Simulation summary

ScF3(100) at its fivefold site, reaction Sc* + 3 F* + 2 HCl(g) → Sc vacancy + ScFCl2(g) + 2 HF(g) at a top Sc atom (originally bonded to 5 F), 1.62 nm² cell by HSE06-D3(BJ)//r2SCAN+rVV10 (remark: r2SCAN+rVV10 missed its lab check on which materials etch; the vacancy's form may be peculiar to r2SCAN+rVV10) → overall reaction energy per atom removed 5.96 eV
α-AlF3(01-12) with one added AlF3 unit, reaction Al* + 3 F* + CH4(g) → AlF2(CH3)(g) + HF(g) at the added Al atom (originally bonded to 5 F), 1.92 nm² cell by r2SCAN+rVV10 (remark: this method missed its lab check on which materials etch) → overall reaction energy per atom removed 5.28 eV
In2O3 (bixbyite), (111) surface, no adsorbates, reaction In* + 3 HCl(g) + CO(g) → In vacancy holding 3 H + InCl3(CO)(g) at a top In atom (originally bonded to 5 O), 1.78 nm² cell by HSE06-D3(BJ)//r2SCAN+rVV10 (remark: not checked against measurements; the last uptake includes an O atom's return to its site) → overall reaction energy per atom removed -1.81 eV
amorphous HfO2 with 6.7×10¹⁴ F atoms/cm², reaction Hf* + 4 F* + H2(g) → Hf vacancy + HfHF3(g) + HF(g) at a top Hf atom (originally bonded to 5 F and 1 O), 1.19 nm² cell by rev-vdW-DF2//r2SCAN+rVV10 (remark: r2SCAN+rVV10 missed its lab check on which materials etch; one patch of a glass that a learned potential made; the surface is metastable, as it has a lower form) → overall reaction energy per atom removed 5.49 eV
solid NiF2 (P42/mnm), etch reaction NiF2(s) + Hacac(g) → NiF(acac)(g) + HF(g) by rev-vdW-DF2//r2SCAN+rVV10 (remark: only r2SCAN+rVV10 has a lab check's verdict) → overall reaction energy per atom removed 1.79 eV
HfF4 (amorphous), reaction Hf* + 4 F* + 2 Sn(acac)2(g) → Hf vacancy + HfF2(acac)2(g) + 2 SnF(acac)(g) at a top Hf atom (originally bonded to 6 F), 1.39 nm² cell by ωB97M-V//r2SCAN+rVV10 (remark: r2SCAN+rVV10 missed its lab check on which materials etch; one site of one small amorphous model) → overall reaction energy per atom removed 2.00 eV
solid ZrF4 (C2/c), etch reaction ZrF4(s) + 2 CH4(g) → ZrF2(CH3)2(g) + 2 HF(g) by HSE06-D3(BJ)//r2SCAN+rVV10 (remark: only r2SCAN+rVV10 has a lab check's verdict) → overall reaction energy per atom removed 6.91 eV
LaF3(0001), reaction La* + 3 F* + Hacnac(g) → La vacancy + LaF2(acnac)(g) + HF(g) (acnac = 4-iminopent-2-en-2-olate) at a top La atom (originally bonded to 9 F), 1.33 nm² cell by HSE06-D3(BJ)//r2SCAN+rVV10 (remark: r2SCAN+rVV10 missed its lab check on which materials etch) → overall reaction energy per atom removed 5.79 eV
δ-ZnCl2(100), reaction Zn* + 2 Cl* + Hacac(g) → Zn vacancy + ZnCl(acac)(g) + HCl(g) at a top Zn atom (originally bonded to 4 Cl), 1.82 nm² cell by RPBE//r2SCAN+rVV10 (remark: r2SCAN+rVV10 missed its lab check on which materials etch) → overall reaction energy per atom removed 1.48 eV
bulk Cu (Fm-3m), etch reaction Cu(s) + Htfac(g) → Cu(tfac)(g) + 0.5 H2(g) (tfac = trifluoroacetylacetonate) by rev-vdW-DF2//r2SCAN+rVV10 (remark: only r2SCAN+rVV10 has a lab check's verdict) → overall reaction energy per atom removed 2.18 eV
LiF(100), reaction Li* + F* + CH3OH(g) → Li vacancy + Li(OCH3)(g) + HF(g) at a top Li atom (originally bonded to 5 F), 1.18 nm² cell by RPBE//r2SCAN+rVV10 (remark: r2SCAN+rVV10 missed its lab check on which materials etch) → overall reaction energy per atom removed 3.97 eV
fluorinated α-Al2O3(0001) with 10.2 F/nm², reaction Al* + 3 F* + 2 H(Me2amd)(g) → Al vacancy + AlF(Me2amd)2(g) + 2 HF(g) (Me2amd = N,N'-dimethylacetamidinate) at a top Al atom (originally bonded to 3 F and 3 O), in a rebuilt form of the surface, 1.37 nm² cell by rev-vdW-DF2//r2SCAN+rVV10 (remark: r2SCAN+rVV10 missed its lab check on which materials etch; the starting site has a lower form; the surface has many rebuilt forms, and lower ones may exist) → overall reaction energy per atom removed 4.27 eV